Simulation summary

We ran r2SCAN on an interstitial H atom paired with Ga incorporated on the Hf sublattice in ordered Hf0.5Zr0.5O2 (Pc, #7) (polar orthorhombic, layer-by-layer Hf/Zr ordering on (001), defect charge -2) (remark: such values missed their lab check, which had only other elements) and found that its initial-state Zr 3d core-level shift ΔEB with respect to the perfect crystal for the atom at 2.6 Å from the defect centre is -0.53 eV and its initial-state Zr 3d core-level shift ΔEB with respect to the perfect crystal for the atom at 5.2 Å from the defect centre is -0.48 eV. We ran optB88-vdW//rev-vdW-DF2 on SiH3SiH2 adsorbed on Mo(110) precovered with 10.7 Si per nm² (1.12 nm² cell) (remark: the same calculation in rev-vdW-DF2 missed its lab check on clean surfaces) and found that its ΔE_form (ref. SiH4(g) and H2(g)) is -0.92 eV and its shift in adsorption energy vs. the clean surface (positive if weaker) is 1.18 eV. When the reaction CoBr3(g) + e⁻ → CoBr2⁺(g) + Br(g) + 2e⁻ is calculated with CCSD(T)//ωB97X-D3(BJ) (remark: not checked against measurements; some of this molecule's thresholds have a large triples correction; a ground state's spin is unsure), the Eth (thermochemical, 0 K) is 11.53 eV. When the gas-phase ion-pair formation e⁻ + Hf(OMe)3(SMe) → Hf(OMe)3⁺ + SMe⁻ + e⁻ is calculated with r²SCAN-D4//ωB97X-D3(BJ) (remark: not checked against measurements), the Eth (thermochemical, 0 K) is 8.06 eV. We ran HSE06 on wurtzite Al0.67Sc0.33N with In on 4.17% of the cation sites (stress-free, one quasi-random Al30Sc16In2N48 cell) (remark: not checked against measurements) and found that its unit-cell dimension a is 3.278 Å and its lattice constant c is 5.031 Å. We ran scalar-relativistic r²SCAN on an isolated neutral Mn–Ni atom pair (lowest electronic state found, classical scattering, repulsive part of the potential, vs. center-of-mass energy) (remark: not checked against measurements) and found that its MTCS at 100 eV is 3.07 Å², its MTCS at 300 eV is 1.91 Å², its MTCS at 1000 eV is 1.04 Å² and its MTCS at 3000 eV is 0.551 Å². When the gas-phase reaction Ti(NMe2)3(OEt) → Ti(NMe2)3 + OEt is calculated with ωB97M-V//PBE0-D3(BJ) (remark: not checked against measurements; unsure, as CCSD(T) disagrees), the enthalpy of bond dissociation at 298 K is 421.6 kJ mol⁻¹, the reaction Gibbs free energy at 298 K and 1 bar is 368 kJ mol⁻¹, the reaction Gibbs free energy at 500 K and 1 bar is 328 kJ mol⁻¹ and the reaction Gibbs free energy at 700 K and 1 bar is 289 kJ mol⁻¹. We ran r²SCAN-D4//ωB97X-D3(BJ) on gaseous RuS2 (name: ruthenium disulfide) (remark: not checked against measurements; a ground state's spin is unsure) and found that its adiabatic ionization energy (rearranged cation) is 8.24 eV, its vertical first electron affinity is 2.36 eV, its adiabatic electron affinity Eea is 2.57 eV and its anion VDE is 2.70 eV.